First-principles data

Task: estimate the r2SCAN result for TaMnRuAl [F-43m].
Answer: Mn spin moment magnitude (with SOC) 1.52 μB

Q: What does r2SCAN give for Li2CuHgF8 [C2/m]?
A: The Hg spin moment magnitude (with SOC) is 0.30 μB.